Simulation summary

compound; space group; theory; magnetic moment per atom [μB per atom]
rhenium tetrachloride; Fdd2; r²SCAN+rVV10; 0.0
Eu₃SnTeI₆; R3m; r²SCAN+rVV10; 1.9
lead metaantimonate; P3̄1m; r²SCANh; 0.0
CsSnBi; P6₃mc; HSE06 hybrid DFT; 0.0
ZrAuGa; P-6m2; GGA-PBE; 0.0
Ac₂Cu₂O₅; Pbam; r2SCAN meta-GGA; 0.0
Fe₂F₅; C2/c; GGA-PBE; 0.0
LuScPtZn; P4/nmm; r2SCAN meta-GGA; 0.0
CsHgSe; Cm; HSEsol; 0.0
HgPtSe₂; C2/m; r²SCAN+rVV10; 0.0
Tl₃ScCl₆; P2₁/c; r²SCAN+rVV10; 0.0
AgCl₆; R3̄; GGA-PBE; 0.0
Li₂MgTiO₄; I4̄m2; GGA-PBE; 0.0
Rb₂LiLuF₆; Fm3̄m; r2SCAN meta-GGA; 0.0
anti-Ruddlesden-Popper Ba₄Sb₂O; I4/mmm; r²SCAN+rVV10; 0.0
LiCaN; Pnma; r²SCANh; 0.0